First-principles data

Task: estimate the PBEsol ΔSCF on r2SCAN+rVV10 geometries result for a surface Y atom (bonded to 5 O, and to O of the adsorbate; 1.4 Å below the adsorbate-free surface's top heavy atom; one of 3 alike) beside reacted acetic acid (split into C2H3O2 (on Y) and H (on O)) on fluorinated bixbyite Y2O3(111), with 3.1 bridging F per nm² (coverage 0.52 per nm²) (remark: its lab check passed, but had no case like this; its calibration, in a metal, may not carry over; other products may be lower; less sure for a transition metal in a compound).
Answer: core-level Y 3d5/2 binding energy (from the vacuum level of the adsorbate-free surface, calibrated to one measured line) 161.32 eV